{"compound": "bare non-crystalline InGaZnO4", "system": "surface Zn atom (bonded to 3 O, and to N of the adsorbate; 1.7 Å below the adsorbate-free surface's top heavy atom) beside intact adsorbed aniline, coverage 0.86 per nm²", "method": "HSE06 ΔSCF on r2SCAN+rVV10 geometries", "remark": "its lab check passed, but had no case like this; one small patch, and a learned potential made the glass; its calibration, in a metal, may not carry over", "Zn 2p3/2 BE (vs. E_vac of the adsorbate-free surface, one-point calibration to experiment) [eV]": 1027.57}
{"compound": "amorphous HfO2 with 6.7 F per nm²", "system": "reaction HfI3* + F* + HI(g) → HfI4* + HF(g) at a top Hf atom (originally bonded to 5 F and 1 O), 1.19 nm² cell", "method": "r2SCAN+rVV10", "remark": "not checked against measurements; a state may be metastable; one patch of a glass that a learned potential made; the surface is metastable, as it has a lower form", "reaction energy ΔE for taking up the ligand [eV]": 0.33}
{"compound": "(benzene)(1,3-cyclohexadiene)ruthenium adsorbed on amorphous Al2O3 with 7.2 OH per nm²", "system": "coverage 0.90 per nm², intact", "method": "rev-vdW-DF2//r2SCAN+rVV10", "remark": "not checked against measurements; one small patch, and a learned potential made the glass; the surface is metastable, as it has a lower form", "ΔE_ads (negative means binding) [eV]": -0.84}
{"compound": "the reaction Ru(dmbd)(CO)2* → Ru(CO)2* + dmbd* on Ru(10-11)", "system": "dmbd: 2,3-dimethylbutadiene", "method": "harmonic transition-state theory on optB88-vdW//rev-vdW-DF2", "remark": "the same calculation in rev-vdW-DF2 missed its lab check on barriers; DFT didn't follow the whole path", "log10 kf(200 °C) in s⁻¹": 4.6, "log10 kf(300 °C) in s⁻¹": 5.9, "log10 kf(400 °C) in s⁻¹": 6.8, "log10 of the site-normalized backward rate constant in s⁻¹ at unit coverages, 300 °C": 2.2}
{"compound": "SiH2CH3(a) → SiHCH3(a) + H(a) on the Si-terminated (110) face of Mo3Si", "method": "harmonic transition-state theory on RPBE//rev-vdW-DF2", "log10 kf(200 °C) in s⁻¹": 11.3, "log10 kf(300 °C) in s⁻¹": 11.6, "log10 kf(400 °C) in s⁻¹": 11.9}
{"compound": "wurtzite aluminum nitride", "system": "point defect Na_Al, in its lowest form at each charge", "method": "hybrid DFT (HSE06)", "remark": "not checked against measurements", "change in charged-state formation energy at EF = VBM, q = -1, hydrostatic ΔV/V = -1.5% [meV]": 194, "change in charged-state formation energy at EF = VBM, q = -1, hydrostatic ΔV/V = +1.5% [meV]": -196, "strain-induced shift in formation energy under -2% in-plane biaxial strain on (001), q = -1, EF = E_VBM [meV]": 556, "strain-induced shift in formation energy under +2% in-plane biaxial strain on (001), q = -1, EF = E_VBM [meV]": -638, "ΔE_form (-1% strain, uniaxial stress ∥ [100], q = -1, EF at VBM, most stable orientation) [meV]": 98, "ΔE_form (+1% strain, uniaxial stress ∥ [100], q = -1, EF at VBM, most stable orientation) [meV]": -126}
{"compound": "amorphous In-Ga-Zn oxide (In:Ga:Zn = 1:3:2)", "system": "O atom (bonded to 1 In, 1 Ga and 2 Zn; 3.46 Å from the defect) at interstitial H (charge -1; as a hydroxyl; nearest metals Zn at 2.5 Å, In at 2.7 Å, Ga at 2.8 Å, In at 2.8 Å and In at 3.0 Å)", "method": "DFT (r2SCAN)", "remark": "such values missed their lab check; a learned potential made the glass; metals trap two of the electrons, and in HSE06 such forms are almost never as stable as charge +1; includes a lasting rearrangement of the glass", "¹⁷O quadrupole coupling constant (C_Q) [MHz]": 1.78, "ηQ": 0.26}
{"compound": "bare TiN(100) slab", "system": "bis(ethylcyclopentadienyl)ruthenium adsorbed on a full inhibitor layer of pyrrole (bound by pyrrole → C4H4N* + ½ H2; 3.9 per nm²), less one molecule per cell,, 1.78 nm² cell", "method": "r2SCAN+rVV10", "remark": "not checked against measurements; the adsorbed precursor has a lower state, perhaps behind a barrier; the inhibitors move aside, over an unknown barrier", "ΔE_ads for the molecularly adsorbed state (negative = stable) [eV]": -1.13}
{"compound": "the fourth intermediate in the aqueous cleavage of the Si-N bond of Si(NH2)2F-NHSiH3 (a cluster model of silicon nitride) by water (helped by NH3)", "system": "3 further explicit waters, etchant at 1 mol/L, associative path; at this point: adduct", "method": "ωB97M-V/SMD//B3LYP-D4", "WBI(Si–N_leaving)": 0.43, "central Si atomic charge (IAO) [e]": 1.79, "IAO charge on the leaving N [e]": -0.95, "Si-O Wiberg bond order (new bond)": 0.87}
{"compound": "MFM capacitor at 0 V (ferroelectric: tetragonal P4mm PbTiO3 (001), both electrodes: V (001))", "system": "16 cation planes thick, ending in TiO2 below and PbO above, bcc V strained to fit the film, abrupt single-domain model, polarized away from the top interface", "method": "r2SCAN+rVV10", "remark": "not checked against measurements; the electrode is strained by up to 7.9%; carriers spilled into the film in r2SCAN+rVV10, so barriers and fields reflect a pinned band edge, not the interface", "normal component of the zero-field polarisation for the structure at the film's mid-thickness [μC cm⁻²]": 85.9}
{"compound": "pristine (111) facet of Cu", "system": "ordered monolayer of the carboxylic acid C13H10O2 (R-COOH → RCOO* + ½ H2, R = biphenyl-4-yl)", "method": "r2SCAN+rVV10 on rev-vdW-DF2 geometries", "remark": "not checked against measurements; a small difference, which magnifies errors", "differential reaction energy per molecule from 3.64 to 4.55 molecules/nm² (negative = favorable) [eV]": -1.8, "differential reaction energy per molecule from 4.55 to 5.21 molecules/nm² (negative = favorable) [eV]": -0.8}
{"compound": "α-quartz silicon dioxide", "space_group": "P3_221", "system": "point defect Au_Si, charge 0, spin 1/2, about C1 symmetry, nucleus: O with 1 Si at 1.65 Å and 1 Au at 1.88 Å, with the most spin", "method": "hybrid DFT (HSE06)", "¹⁷O Fermi contact term [MHz]": -13.3, "anisotropic part b of the ¹⁷O hyperfine interaction (A∥ = a_iso + 2b) [MHz]": -58.4, "atomic spin population (Voronoi partitioning) [electrons]": 0.330, "s-orbital spin population in the atom's PAW sphere [electrons]": 0.004, "site-projected net spin of p character (PAW sphere) [electrons]": 0.283}